Relaxed structures from a DFT study of these cases:
- W on Zn's site with added H near the interface of amorphous Al2O3 on amorphous InGaZn4O7
- W on Zn's site near the interface of amorphous Al2O3 on amorphous InGaZn4O7

They can include metastable forms and reference structures, such as a clean host or a free molecule. Learned potentials proposed many of the starting structures, and made any amorphous part.

A periodic cell (Al52Ga11In11O155WZn43, charge +2, net moment 2 μB), relaxed in r2SCAN:
273
Lattice="11 0 0 0 11 0 0 0 25.5228" pbc="T T T"
Al 3.607 1.365 0.057
Zn 3.537 4.4 0.061
Zn 0.54 1.348 0.227
O 5.502 3.927 0.168
O 8.535 7.741 0.167
Al 10.664 4.578 0.356
Zn 2.198 7.003 0.432
Zn 10.484 7.907 0.44
Zn 5.069 8.652 0.399
Ga 6.623 0.5 0.527
O 6.977 9.728 0.584
In 7.538 5.807 0.674
O 3.19 8.867 0.802
Zn 8.592 2.324 1.42
O 2.96 5.599 1.447
O 5.996 7.195 1.423
O 3.905 1.901 1.714
O 10.391 1.566 1.827
O 6.838 1.388 2.123
O 7.729 3.998 2.067
O 10.824 4.471 2.15
O 0.865 7.597 2.053
In 7.719 8.45 2.13
In 5.67 3.207 2.268
Zn 4.437 6.526 2.368
Zn 1.332 5.685 2.605
O 8.706 6.616 2.584
Zn 2.325 8.901 2.654
Zn 10.679 10.902 2.792
O 9.509 9.364 2.958
O 1.639 10.693 3.023
Ga 3.014 0.963 3.067
Zn 0.308 2.774 3.171
O 4.86 4.883 3.31
Zn 10.447 7.659 3.46
In 8.937 4.813 3.639
O 3.78 7.908 3.616
O 6.926 9.596 3.654
Zn 6.292 0.616 3.831
O 4.383 10.989 3.812
O 2.118 2.42 3.87
O 5.389 2.509 4.426
Zn 5.2 9.028 4.414
O 1.928 5.441 4.471
Ga 8.62 10.024 4.611
O 10.178 3.355 4.728
In 3.437 3.852 4.651
O 0.936 8.364 4.74
O 10.255 0.172 4.787
Zn 5.714 5.81 4.792
O 9.942 6.321 5.065
Zn 2.599 7.276 5.061
O 7.531 5.044 5.249
Zn 1.018 10.309 5.169
O 7.627 0.462 5.344
O 6.334 7.428 5.548
Zn 4.305 0.654 5.676
Zn 9.36 1.622 5.827
In 0.371 4.81 5.793
Ga 8.11 6.88 5.873
O 8.886 8.679 5.854
O 2.443 0.311 6.122
O 4.628 4.737 6.088
In 6.403 3.317 6.161
O 5 9.816 6.208
In 10.774 7.938 6.484
Zn 1.379 1.718 6.712
O 1.841 3.588 6.782
O 3.247 7.737 6.822
Zn 6.574 10.868 6.894
O 5.336 1.542 7.135
O 8.141 2.499 7.099
Zn 5.268 8.139 7.145
O 0.799 9.518 7.286
Zn 2.869 9.673 7.325
O 0.606 6.215 7.446
O 10.678 1.522 7.545
O 8.682 6.873 7.711
Zn 4.662 5.17 7.968
O 6.23 4.089 8.23
Zn 2.37 6.792 8.224
Zn 9.633 2.926 8.41
Zn 10.944 10.791 8.42
O 5.599 6.841 8.527
O 6.744 9.827 8.494
Zn 4.084 1.238 8.625
Ga 1.953 3.757 8.65
Zn 6.874 2.302 8.683
Zn 7.286 5.685 8.747
Zn 10.3 5.78 8.89
In 8.268 8.553 8.945
O 3.862 10.333 8.885
O 8.822 4.578 9.239
O 3.14 5.073 9.184
O 2.538 2.158 9.307
O 0.365 4.024 9.512
O 9.463 10.125 9.618
O 2.588 7.646 9.912
O 5.587 1.501 9.982
O 8.506 2.12 9.987
O 1.098 10.64 9.999
Zn 5.804 10.428 10.127
O 10.544 7.084 10.322
Zn 5.574 7.489 10.333
O 7.578 7.229 10.431
In 2.899 9.639 10.611
Ga 8.686 0.467 10.761
Ga 8.443 3.79 10.892
In 1.445 1.412 10.959
Ga 1.208 7.256 11.018
Zn 3.587 5.295 11.111
Zn 10.713 9.754 11.232
O 6.692 4.035 11.315
O 4.858 9.075 11.277
Ga 5.534 2.615 11.395
Zn 0.374 4.479 11.419
O 7.269 10.635 11.492
Zn 9.047 7.017 11.68
O 10.224 0.661 11.779
O 3.022 0.362 11.927
O 9.516 4.916 11.917
O 5.023 6.34 11.875
O 1.801 5.772 12.047
O 1.252 8.777 12.034
O 4.092 3.607 12.183
O 0.71 2.79 12.318
Zn 6.558 5.485 12.668
O 9.477 8.726 12.659
Zn 4.811 8.002 12.925
O 5.422 1.625 13.022
O 8.281 2.288 13.01
Zn 7.726 9.543 12.968
Ga 10.074 1.969 13.167
Al 3.948 0.528 13.359
Zn 0.136 8.541 13.652
Al 2.133 6.125 13.826
O 7.972 6.367 13.784
Zn 9.38 5.137 13.88
O 3.183 7.543 13.926
W 4.443 3.292 14.075
O 6.397 8.49 14.089
Zn 1.449 2.614 14.158
O 6.167 4.268 14.182
Ga 7.1 1.74 14.293
O 2.764 4.473 14.273
O 0.466 6.676 14.341
O 0.093 1.15 14.427
O 3.191 1.786 14.361
O 10.397 3.7 14.441
O 4.228 10.071 14.367
O 7.208 10.819 14.674
O 1.302 9.611 14.832
Al 2.921 8.936 14.98
Al 7.4 7.405 15.172
O 5.552 2.152 15.347
Al 5.801 9.826 15.311
Al 0.312 10.886 15.562
O 8.145 1.796 15.928
Al 6.215 4.718 15.927
O 9.685 10.134 15.937
O 4.497 4.16 16.005
Al 10.741 3.748 16.13
O 2.218 6.124 16.128
O 6.239 6.448 16.112
Al 0.514 6.684 16.122
Al 8.219 0.084 16.159
O 1.471 3.204 16.219
Al 2.77 4.422 16.25
O 8.884 7.397 16.283
O 3.236 8.477 16.648
O 6.631 8.844 16.611
O 7.764 4.343 16.733
O 10.477 5.408 16.713
O 5.309 10.944 16.7
O 0.892 0.491 17.03
Al 5.011 1.667 16.988
O 0.397 8.195 17.054
Al 9.707 8.765 17.078
O 10.006 2.86 17.355
Al 1.62 1.942 17.543
Al 8.136 2.675 17.503
Al 8.812 5.621 17.512
Al 3.329 6.507 17.612
O 3.383 1.594 17.783
Al 6.295 7.428 17.766
Al 1.952 8.807 17.858
O 7.748 10.944 17.854
O 6.216 2.542 18.019
O 2.995 4.739 17.992
Al 6.124 10.235 18.113
O 4.922 6.465 18.384
O 7.667 6.575 18.513
O 2.316 7.322 18.704
O 9.533 9.443 18.697
O 2.28 10.169 18.868
O 1.176 2.889 18.965
O 5.777 8.763 18.998
O 8.767 1.963 19.112
O 9.215 4.656 19.056
Al 10.244 3.116 19.162
Al 8.964 0.189 19.3
Al 3.404 0.507 19.283
O 5.177 0.255 19.367
Al 2.507 4.16 19.606
Al 5.778 3.074 19.658
O 6.448 4.683 20.012
O 3.969 3.024 20.077
O 1.089 5.325 20.07
Al 8.144 5.64 20.121
Al 5.17 5.898 20.076
Al 10.005 8.565 20.124
O 0.726 8.494 20.194
O 10.678 0.313 20.267
Al 1.93 7.016 20.397
O 9.256 7.067 20.425
Al 1.207 10.226 20.454
O 3.551 5.535 20.622
Al 4.972 8.632 20.594
O 7.771 10.784 20.582
O 2.473 0.503 20.813
Al 6.152 0.37 20.983
O 10.53 3.065 20.965
O 3.263 8.337 21.01
O 5.991 2.118 21.128
O 5.83 7.151 21.148
Al 0.533 4.424 21.46
Al 10.75 1.462 21.71
O 9.545 9.227 21.691
O 5.288 9.971 21.656
Al 4.348 2.623 21.843
O 2.158 3.802 22.001
O 8.376 5.554 21.989
O 1.807 6.638 22.163
Al 9.011 7.3 22.188
Al 8.411 10.491 22.267
O 0.944 10.14 22.374
O 9.231 1.145 22.542
Al 3.269 5.329 22.516
Al 2.365 0.362 22.614
O 4.02 1.144 22.752
O 4.715 4.095 22.791
Al 2.964 8.072 22.791
O 1.082 1.661 22.945
O 6.816 0.349 22.95
O 10.75 4.841 22.99
O 7.613 7.967 22.977
O 4.206 6.824 23.142
Al 5.966 7.223 23.079
O 10.426 7.505 23.267
O 7.529 3.394 23.391
Al 8.916 4.607 23.353
Al 10.608 9.33 23.391
Al 5.047 10.549 23.407
O 3.248 9.855 23.497
Al 7.885 1.683 23.559
Al 0.8 6.363 23.693
Al 1.652 3.278 23.779
O 8.939 9.96 23.928
Al 6.021 4.233 24.004
O 2.266 5.085 24.084
O 5.737 8.866 24.098
O 6.554 5.887 24.176
O 1.931 7.866 24.252
Al 7.681 8.883 24.567
O 3.056 2.745 24.722
Al 2.105 9.584 25.034
O 5.03 0.414 25.095
O 0.412 3.175 25.12
O 9.05 4.722 25.137
O 0.283 9.542 25.094
O 7.979 1.482 25.279
O 0.315 6.147 25.436
O 2.158 0.346 25.477

A periodic cell (Al52Ga11In11O155WZn43, charge +1, net moment 1 μB), relaxed in r2SCAN:
273
Lattice="11 0 0 0 11 0 0 0 25.5228" pbc="T T T"
O 2.178 0.33 0.014
Al 3.619 1.36 0.063
Zn 3.557 4.401 0.057
Zn 0.544 1.323 0.209
O 5.52 3.913 0.182
O 8.551 7.742 0.186
Al 10.681 4.573 0.363
Zn 2.223 6.982 0.419
Zn 10.509 7.906 0.417
Zn 5.084 8.649 0.393
Ga 6.646 0.507 0.526
O 7.004 9.737 0.59
In 7.55 5.808 0.663
O 3.212 8.854 0.82
Zn 8.612 2.325 1.429
O 6.012 7.191 1.439
O 2.973 5.591 1.458
O 3.934 1.889 1.721
O 10.409 1.562 1.836
O 6.863 1.38 2.135
O 7.752 4.006 2.078
O 0.878 7.588 2.06
In 7.733 8.447 2.125
O 10.838 4.468 2.159
In 5.69 3.204 2.27
Zn 4.447 6.523 2.372
Zn 1.345 5.689 2.611
O 8.738 6.629 2.626
Zn 2.333 8.888 2.659
Zn 10.688 10.894 2.792
O 9.512 9.369 2.944
Ga 3.015 0.947 3.046
O 1.64 10.675 3.045
Zn 0.324 2.767 3.167
O 4.859 4.881 3.318
Zn 10.442 7.653 3.456
O 3.774 7.883 3.637
O 6.917 9.576 3.648
In 8.951 4.811 3.656
Zn 6.275 0.612 3.841
O 2.136 2.417 3.833
O 4.373 10.981 3.815
O 5.429 2.519 4.388
Zn 5.227 8.96 4.43
O 1.935 5.412 4.478
In 3.443 3.821 4.645
Ga 8.609 10 4.6
O 10.188 3.331 4.723
O 10.232 0.147 4.785
Zn 5.69 5.785 4.82
O 0.911 8.315 4.751
O 9.967 6.235 5.096
Zn 2.59 7.258 5.084
O 7.522 5.034 5.249
Zn 0.965 10.267 5.201
O 7.615 0.424 5.356
O 6.3 7.397 5.589
Zn 4.237 0.545 5.683
Zn 9.376 1.593 5.841
In 0.392 4.752 5.802
O 8.885 8.6 5.773
Ga 8.073 6.841 5.9
O 4.611 4.69 6.103
O 2.391 0.238 6.169
In 6.388 3.277 6.161
O 4.982 9.761 6.189
In 10.736 7.832 6.494
O 1.841 3.54 6.766
O 3.204 7.684 6.865
Zn 6.541 10.83 6.884
Zn 1.46 1.635 6.987
O 5.292 1.494 7.057
O 8.149 2.497 7.074
Zn 5.259 8.156 7.228
O 0.712 9.453 7.253
Zn 2.766 9.591 7.371
O 10.642 1.493 7.545
O 0.586 6.13 7.48
O 8.709 6.865 7.715
Zn 4.667 5.136 7.993
O 6.236 4.053 8.218
Zn 2.348 6.719 8.276
Zn 9.645 2.911 8.447
O 6.665 9.685 8.429
Zn 10.865 10.737 8.378
O 5.588 6.792 8.543
Zn 4.088 1.142 8.585
Ga 1.974 3.733 8.64
Zn 6.939 2.3 8.682
Zn 7.286 5.625 8.859
O 3.835 10.239 8.872
Zn 10.277 5.743 8.983
In 8.232 8.505 8.988
O 2.418 2.003 9.093
O 3.16 4.997 9.223
O 8.816 4.512 9.303
O 0.372 3.968 9.471
O 9.416 10.098 9.564
O 5.62 1.407 9.845
O 1.072 10.546 9.894
O 8.521 2.062 9.964
O 2.524 7.549 9.96
Zn 5.786 10.343 10.116
O 7.555 7.145 10.41
O 10.523 7.082 10.374
Zn 5.53 7.44 10.356
In 2.856 9.542 10.609
Ga 8.723 0.441 10.782
In 1.372 1.312 10.902
Ga 8.486 3.652 11.028
Ga 1.183 7.183 11.145
Zn 10.697 9.692 11.166
Ga 5.551 2.464 11.309
O 6.708 3.917 11.322
Zn 3.565 5.196 11.251
O 4.829 9.028 11.298
Zn 0.436 4.417 11.392
O 7.282 10.577 11.395
O 10.298 0.669 11.724
Zn 8.992 7.033 11.736
O 2.864 0.231 11.899
O 9.608 4.843 11.872
O 5.02 6.302 11.863
O 1.221 8.773 12.03
O 4.145 3.456 12.052
O 1.787 5.692 12.123
O 0.846 2.762 12.265
Zn 6.545 5.403 12.646
O 9.427 8.828 12.588
O 5.298 1.324 12.783
O 8.417 2.313 12.898
Zn 4.772 7.909 12.998
Zn 7.7 9.667 13.008
Ga 10.217 2.044 13.173
Al 3.868 0.371 13.278
O 8.06 6.341 13.553
Zn 0.056 8.649 13.647
Zn 9.679 5.296 13.789
W 4.668 3.078 13.923
O 3.057 7.485 13.893
Al 2.046 6.016 14.018
O 0.21 6.715 14.135
O 6.428 8.481 14.083
Ga 7.071 2.027 14.237
Zn 1.64 2.699 14.173
O 0.299 1.186 14.337
O 3.347 1.684 14.333
O 2.91 4.374 14.266
O 5.806 4.618 14.267
O 4.188 9.956 14.341
O 10.513 3.716 14.406
O 7.208 10.861 14.616
Al 7.616 7.399 14.942
O 1.274 9.605 14.86
Al 2.869 8.847 14.984
Al 5.783 9.892 15.261
Al 0.4 10.994 15.556
O 9.111 7.855 15.808
O 8.045 1.898 15.893
O 1.71 5.904 15.875
O 4.618 3.265 16.04
Al 5.897 4.981 16.033
Al 0.141 6.77 15.964
O 9.748 10.411 15.966
Al 8.188 0.194 16.084
Al 10.817 3.861 16.119
O 4.301 5.767 16.116
O 1.533 3.251 16.235
Al 2.97 4.483 16.157
O 6.791 6.533 16.203
O 10.088 5.481 16.549
O 5.335 0.223 16.559
O 3.187 8.374 16.635
O 6.363 8.985 16.687
O 7.408 4.26 16.896
Al 9.772 8.967 16.996
O 0.925 0.565 17.051
Al 4.875 1.847 17.1
O 0.362 8.183 17.069
O 9.94 2.995 17.299
Al 1.63 2.024 17.54
Al 8.03 2.654 17.523
Al 3.566 6.506 17.539
Al 8.585 5.413 17.552
Al 6.436 7.53 17.803
O 7.742 10.961 17.788
O 3.316 1.584 17.923
Al 1.928 8.653 17.87
O 3.061 4.731 17.956
Al 6.072 10.289 17.998
O 6.196 2.431 18.177
O 5.08 6.574 18.494
O 7.81 6.656 18.551
O 2.428 7.203 18.678
O 9.525 9.445 18.685
O 2.242 10.065 18.841
O 1.132 2.943 18.959
O 8.817 1.92 19.062
Al 10.23 3.106 19.126
O 9.15 4.595 19.104
O 5.955 8.856 19.081
O 5.11 0.197 19.332
Al 8.951 0.158 19.258
Al 3.344 0.392 19.253
Al 2.517 4.185 19.527
Al 5.769 3.117 19.731
O 3.968 3.112 20.117
O 6.479 4.713 20.079
O 1.133 5.307 20.092
Al 5.211 5.94 20.136
Al 10.019 8.522 20.089
Al 8.185 5.654 20.169
O 0.747 8.432 20.153
O 10.687 0.275 20.279
Al 2.019 6.972 20.378
Al 1.199 10.169 20.432
O 9.346 7.012 20.486
Al 5.038 8.657 20.591
O 7.774 10.822 20.581
O 3.578 5.584 20.66
O 2.464 0.447 20.798
Al 6.123 0.362 20.883
O 10.53 3.05 20.959
O 3.313 8.344 21.009
O 5.941 2.09 21.159
O 5.871 7.183 21.215
Al 0.567 4.381 21.452
Al 10.75 1.447 21.687
O 9.539 9.203 21.67
O 5.301 10.004 21.669
Al 4.288 2.634 21.858
O 8.377 5.564 22.043
O 2.185 3.775 22.054
O 1.833 6.65 22.171
Al 9.038 7.308 22.216
Al 8.416 10.496 22.253
O 0.969 10.078 22.369
O 9.243 1.142 22.547
Al 3.287 5.339 22.534
Al 2.364 0.329 22.594
O 3.982 1.153 22.778
O 4.721 4.092 22.823
Al 2.981 8.079 22.785
O 1.077 1.624 22.949
O 6.843 0.331 23.014
O 10.783 4.823 22.989
O 7.639 7.955 23.023
Al 5.98 7.234 23.106
O 4.218 6.831 23.18
O 10.445 7.506 23.303
O 7.551 3.388 23.408
Al 8.953 4.589 23.358
Al 10.629 9.326 23.388
Al 5.075 10.578 23.404
O 3.264 9.857 23.515
Al 7.903 1.671 23.569
Al 0.824 6.359 23.689
Al 1.652 3.265 23.789
O 8.973 9.957 23.921
Al 6.04 4.225 24.01
O 2.279 5.091 24.107
O 5.755 8.876 24.11
O 6.545 5.886 24.215
O 1.948 7.87 24.263
Al 7.705 8.899 24.572
O 3.041 2.742 24.758
Al 2.13 9.579 25.044
O 5.049 0.423 25.106
O 0.406 3.158 25.127
O 9.068 4.722 25.146
O 0.303 9.554 25.103
O 8.014 1.488 25.296
O 0.332 6.139 25.442

A periodic cell (Al52Ga11In11O155WZn43, charge +2, net moment 2 μB), relaxed in r2SCAN:
273
Lattice="11 0 0 0 11 0 0 0 25.5228" pbc="T T T"
O 2.184 0.335 0.006
Al 3.625 1.367 0.048
Zn 3.573 4.406 0.047
Zn 0.555 1.34 0.188
O 5.53 3.924 0.173
O 8.556 7.756 0.178
Al 10.682 4.59 0.355
Zn 2.253 6.967 0.371
Zn 10.514 7.912 0.423
Zn 5.092 8.649 0.386
Ga 6.645 0.507 0.516
O 6.998 9.736 0.593
In 7.552 5.82 0.659
O 3.212 8.847 0.794
Zn 8.622 2.32 1.406
O 2.991 5.603 1.447
O 6.018 7.203 1.436
O 3.954 1.895 1.707
O 10.424 1.566 1.827
O 6.878 1.372 2.125
O 7.767 3.995 2.063
O 0.878 7.604 2.088
In 7.745 8.454 2.128
O 10.85 4.476 2.151
In 5.715 3.202 2.262
Zn 4.465 6.522 2.372
Zn 1.357 5.703 2.583
O 8.721 6.619 2.596
Zn 2.366 8.886 2.621
Zn 10.683 10.9 2.768
Ga 3.052 0.955 3.033
O 9.535 9.36 2.98
O 1.663 10.681 3.029
Zn 0.34 2.776 3.161
O 4.888 4.882 3.315
Zn 10.474 7.659 3.493
In 8.96 4.813 3.632
O 3.797 7.9 3.626
O 6.953 9.573 3.677
Zn 6.316 0.609 3.838
O 2.157 2.41 3.836
O 4.396 10.978 3.814
O 5.469 2.507 4.384
Zn 5.254 8.958 4.436
O 1.957 5.44 4.454
In 3.459 3.837 4.627
Ga 8.655 9.998 4.63
O 10.212 3.359 4.718
O 10.292 0.159 4.797
Zn 5.749 5.767 4.818
O 0.955 8.379 4.825
O 9.971 6.315 5.064
Zn 2.626 7.271 5.074
Zn 1.081 10.334 5.058
O 7.57 5.011 5.26
O 7.664 0.429 5.364
O 6.366 7.385 5.585
Zn 4.284 0.541 5.678
In 0.392 4.809 5.757
Zn 9.418 1.574 5.882
Ga 8.144 6.843 5.903
O 8.922 8.649 5.876
O 4.65 4.669 6.085
O 2.422 0.216 6.174
In 6.444 3.253 6.157
O 5.003 9.744 6.212
In 10.801 7.942 6.556
O 1.83 3.551 6.701
O 3.275 7.66 6.847
Zn 1.463 1.648 6.893
Zn 6.607 10.782 6.881
O 5.383 1.458 7.04
O 8.207 2.486 7.116
Zn 5.331 8.112 7.224
O 0.587 6.143 7.445
Zn 2.858 9.571 7.354
O 10.706 1.454 7.593
O 0.85 9.348 7.594
O 8.708 6.808 7.735
Zn 4.681 5.13 7.957
O 6.243 4.027 8.213
Zn 2.331 6.784 8.252
O 6.72 9.638 8.429
Zn 4.204 1.149 8.546
Zn 9.706 2.862 8.507
Ga 1.981 3.793 8.55
O 5.599 6.755 8.563
Zn 0.032 10.778 8.555
Zn 6.988 2.311 8.717
Zn 7.304 5.594 8.824
Zn 10.264 5.716 8.929
O 3.852 10.264 8.916
O 2.597 2.116 9.014
In 8.291 8.458 9.024
O 3.146 5.065 9.157
O 8.818 4.464 9.339
O 0.408 3.974 9.454
O 9.466 10.071 9.617
O 5.665 1.42 9.901
O 8.559 2.027 10.037
O 2.484 7.566 9.962
Zn 5.678 10.223 10.061
O 1.115 10.844 10.204
O 10.481 7.094 10.287
O 7.544 7.087 10.419
Zn 5.547 7.297 10.414
In 2.832 9.541 10.637
Ga 8.541 0.331 10.717
In 1.977 1.578 10.942
Ga 8.464 3.663 11.061
Ga 1.109 7.201 11.099
Zn 3.485 5.232 11.152
Ga 5.462 2.513 11.313
O 4.771 8.855 11.274
Zn 10.714 9.803 11.284
O 6.661 3.907 11.361
Zn 0.402 4.389 11.388
O 7.106 10.485 11.382
O 3.432 0.311 11.739
Zn 8.997 6.942 11.703
O 3.852 3.326 11.816
O 9.596 4.91 11.871
O 4.979 6.147 12.002
O 1.194 8.777 12.037
O 9.785 0.318 12.068
O 1.719 5.719 12.108
O 0.69 2.624 12.17
O 9.378 8.632 12.655
Zn 6.54 5.302 12.751
O 8.46 2.565 12.899
Ga 10.148 1.82 13.028
Zn 4.781 7.872 13.001
Zn 7.75 9.646 12.985
O 5.545 1.659 13.154
Al 4.077 0.464 13.322
O 7.991 6.216 13.65
Zn 0.013 8.615 13.68
Zn 9.675 5.286 13.809
W 4.274 3.278 13.873
O 3.047 7.53 13.89
Al 1.989 6.104 14.03
O 3.119 1.722 14.076
Ga 7.164 2.197 14.135
O 6.413 8.453 14.086
Zn 1.374 2.718 14.212
O 2.716 4.424 14.236
O 0.231 6.711 14.23
O 4.222 10.021 14.342
O 0.116 1.207 14.405
O 6.137 3.971 14.373
O 10.611 3.81 14.459
O 7.201 10.85 14.562
O 1.258 9.646 14.819
Al 7.618 7.392 14.95
Al 2.866 8.916 14.957
Al 5.821 9.858 15.252
Al 0.335 10.974 15.566
O 7.84 1.938 15.828
O 9.111 7.797 15.839
Al 8.131 0.216 16.037
O 4.352 3.079 15.959
Al 6.003 4.916 16.041
O 4.355 5.586 16.026
O 1.834 5.993 15.969
O 9.68 10.397 15.957
Al 0.199 6.757 16.057
Al 10.768 3.832 16.186
Al 2.935 4.396 16.203
O 6.723 6.53 16.16
O 1.483 3.228 16.277
O 5.32 0.198 16.55
O 3.211 8.403 16.593
O 10.171 5.468 16.678
O 6.499 9.018 16.681
O 7.453 4.271 16.948
Al 9.735 8.957 16.998
O 0.877 0.539 17.055
Al 4.783 1.798 17.104
O 0.365 8.235 17.067
O 9.838 2.927 17.3
Al 3.522 6.478 17.416
Al 1.583 1.984 17.582
Al 7.953 2.609 17.551
Al 8.642 5.402 17.626
O 7.73 0.104 17.77
Al 6.425 7.527 17.774
Al 1.952 8.668 17.857
O 3.26 1.545 17.963
O 3.073 4.707 17.958
Al 6.093 10.314 18.002
O 6.104 2.478 18.123
O 5.046 6.563 18.4
O 7.793 6.656 18.532
O 2.429 7.19 18.625
O 9.462 9.463 18.674
O 2.255 10.061 18.846
O 1.071 2.953 18.953
O 5.91 8.857 19.035
O 8.737 1.964 19.139
Al 10.18 3.101 19.166
O 9.165 4.615 19.165
O 5.127 0.221 19.333
Al 8.939 0.191 19.271
Al 3.354 0.372 19.291
Al 2.502 4.196 19.534
Al 5.726 3.131 19.715
O 6.447 4.727 20.044
O 3.936 3.108 20.119
O 1.116 5.315 20.076
Al 5.18 5.961 20.064
O 0.724 8.437 20.119
Al 9.992 8.541 20.075
Al 8.146 5.67 20.192
O 10.674 0.292 20.257
Al 2.011 6.977 20.339
Al 1.185 10.168 20.429
O 9.3 7.041 20.475
O 3.562 5.592 20.628
Al 5.021 8.669 20.568
O 7.759 10.807 20.57
O 2.445 0.448 20.805
Al 6.127 0.381 20.916
O 10.521 3.053 20.985
O 3.294 8.355 20.976
O 5.933 2.115 21.144
O 5.858 7.187 21.165
Al 0.553 4.399 21.447
Al 10.749 1.446 21.697
O 9.543 9.219 21.665
O 5.281 10.007 21.655
Al 4.283 2.647 21.86
O 2.172 3.794 22.045
O 8.362 5.581 22.046
O 1.822 6.661 22.146
Al 9.029 7.325 22.21
Al 8.406 10.492 22.246
O 0.95 10.092 22.36
O 9.235 1.137 22.536
Al 3.282 5.355 22.515
Al 2.355 0.337 22.596
O 3.977 1.16 22.77
O 4.713 4.107 22.815
Al 2.964 8.09 22.756
O 6.826 0.349 22.972
O 1.076 1.632 22.957
O 10.776 4.849 22.984
O 7.624 7.98 22.997
O 4.21 6.852 23.145
Al 5.972 7.245 23.078
O 10.433 7.519 23.299
O 7.55 3.4 23.399
Al 8.95 4.602 23.355
Al 10.617 9.338 23.388
Al 5.062 10.576 23.396
O 3.252 9.865 23.498
Al 7.895 1.681 23.551
Al 0.815 6.375 23.673
Al 1.653 3.283 23.783
O 8.958 9.966 23.917
Al 6.04 4.243 23.999
O 2.284 5.111 24.098
O 5.749 8.888 24.1
O 6.535 5.908 24.203
O 1.938 7.881 24.239
Al 7.697 8.9 24.568
O 3.04 2.753 24.751
Al 2.124 9.584 25.03
O 5.051 0.427 25.091
O 0.405 3.176 25.117
O 9.07 4.739 25.14
O 0.299 9.564 25.101
O 8.008 1.486 25.276
O 0.343 6.157 25.441
